mBEEF predicts that CdGe$_4$Mg (P2/m, no. 10) (remark: doubtful: it includes the strain energy of another functional's geometry) has an energy of mixing from MgGe2 and CdGe2 in the R-3m structure of 9.097 meV/atom.